Ge, Mo_Ge, at the measured lattice, charge 0, spin 1, about Td symmetry, nucleus: Mo with 4 Ge at 2.48 to 2.49 Å, part of the defect and with the most spin by HSE06 hybrid DFT (remark: transition-metal guests' couplings missed their lab check; the orbital term is left out, and may be large) => smallest-magnitude principal value of the ⁹⁵Mo hyperfine tensor 38.3 MHz, intermediate-magnitude principal value of the ⁹⁵Mo hyperfine tensor 38.3 MHz, largest-magnitude principal value of the ⁹⁵Mo hyperfine tensor 38.3 MHz, core-polarisation component of the molybdenum-95 isotropic hyperfine interaction 15.5 MHz